Within HSE06, barium at the indium position in c-In2O3 (site at 0 0 0, multiplicity 8, Wyckoff letter a) (remark: further charges may be stable) is found to have an emission width at 300 K (electron capture at charge 0) of 0.63 eV.